Computed values

DFT-PBEsol predicts that the neutral Te vacancy (next to 2 Bi and 1 Sb) in a sheet of BiSbTe3 (20-atom cell) (remark: doubtful) has a CBM depth below vacuum of 4.36 eV.
DFT-PBEsol gives a (110) thin film of Al2NiRu (about 10 Å thick, with Si for the outermost Al) a ⟨dNN⟩ of 2.464 Å, a separation of the outermost nuclei along the surface normal of 8.376 Å and a first-neighbor distance from a substitutional site to the film's host atoms of 2.426 Å.
DFT-r2SCAN gives the manganese bismuth (10-10) surface (space group No. 194) (14.6 Å film) (remark: doubtful: it includes the strain energy of another functional's geometry) a specific surface energy of 0.62 J/m^2.
PBEsol+D3 predicts that the LiB2C4 (010) surface (space group No. 38) (3.9 Å film) (remark: doubtful: it includes the strain energy of another functional's geometry) has a specific surface energy of 4.15 J/m^2.
HSE06@PBE predicts that a 2D form of Sb4SSe3Te2 (space group No. 8) (1 layer) has a calculated bandgap energy of 1.19 eV.
DFT (LDA) gives rocksalt lanthanum monosulfide (space group No. 225) a DOS near EF (about ±0.2 eV) of 0.549 states/eV per atom and an average band velocity magnitude at EF of 7.186 10⁵ m/s.
DFT-PBE predicts that the NaCl-type thallium(I) iodide (001) surface (10.7 Å film) has a specific surface energy of 0.07 J/m^2.
DFT-PBEsol gives the Pd2GeSi (010) surface (space group No. 11) (7.0 Å film) a ⟨dNN⟩ of 2.397 Å, a slab thickness d between the centres of the outermost atoms of 5.315 Å and a separation of the closest pair of atoms of 2.345 Å.